lead zinc tungsten oxide Pb2ZnWO6 [Pmn2_1, orthorhombic]; r2SCAN; electronic permittivity by r2SCAN: 5.64
Na-Mg-Bi compound NaMgBi [P4/nmm, tetragonal], start: r²SCAN; G₀W₀@r²SCAN; least direct gap by G0W0 from r2SCAN: 1.15 eV; excess of the least direct gap over the band gap by G0W0 from r2SCAN: 0.02 eV
FrTlY2Te4 [P2/m]; HSE06; calculated band gap: 2.0 eV
lithium gallium hydride LiGaH4 [I4_1/amd, tetragonal]; PBEsol; density: 2.23 g/cm³